DFT results

Crystal & Symmetry & Case & Method & Result & observed \\
\hline
hexagonal CdTe & P6$_{3}$/mmc, No. 194 & - & r²SCAN & density 7.000 g/cm³; mean distance to the nearest neighbour 3.053 Å; lattice constant a 4.309 Å; lattice constant c 7.082 Å; mean distance from Cd to its 6 nearest neighbours 3.053 Å & CdTe (cubic, F-43m): density 5.86 g/cm³ \\
monoclinic ScGaInAlN$_{4}$ & Pm, No. 6 & 1 + 1 superlattice & r²SCAN & density 5.046 g/cm³; mean distance to the nearest neighbour 1.964 Å; lattice constant a 5.315 Å; lattice constant b 3.322 Å; lattice constant c 5.824 Å; β of the conventional cell 90.14 ° & - \\